compound; case; theory; remark; relaxed depth of the Ne that stays below the host's highest atom, negative above it [Å]; distance from the Ne that stays to the nearest Hf atom (after relaxing) [Å]; number of ruptured slab bonds left unhealed between the remaining atoms after relaxation; number of new bonds in the slab between the atoms that remain, after relaxing
clean monoclinic HfO2(-111) surface; one impact of a neutral 25 eV Ne atom, at normal incidence, lateral offsets 0.80 Å from O (1.2 Å down from the top) and 1.59 Å from Hf (1.2 Å down from the top), surface at 0 K; r2SCAN molecular dynamics; "not checked against measurements; one trajectory, not a mean"; 2.0; 2.26; 1; 0.00